amorphous InGaZnO4 quenched at 3 K/ps, O atom (neighbours Ga at 1.81 Å (which has 4 O), In at 2.13 Å (6 O), In at 2.20 Å (5 O), In at 2.63 Å (5 O); 2.5 Å from the defect) at an O vacancy (charge 0; the missing O was bonded to 2 In and 1 Ga; nearest metals Ga at 1.5 Å, In at 1.8 Å, In at 2.4 Å, Zn at 3.2 Å and Zn at 3.2 Å) by LAK on r2SCAN geometries (remark: such values missed their lab check; a learned potential made the glass) -> NQCC C_Q for ¹⁷O 3.41 MHz, quadrupole asymmetry parameter η 0.76
amorphous oxide of In and Zn in the atomic ratio 1:1, O atom (bonded to 3 In and 1 Zn; 3.01 Å from the defect) at an O vacancy (charge 0; the missing O was bonded to 3 In and 1 Zn; nearest metals Zn at 1.9 Å, In at 2.1 Å, In at 2.2 Å, In at 2.7 Å and Zn at 3.3 Å) by LAK on r2SCAN geometries (remark: such values missed their lab check; a learned potential made the glass; the structure isn't a minimum in HSE06; it may ionize in a larger cell) -> NQCC C_Q for ¹⁷O -1.99 MHz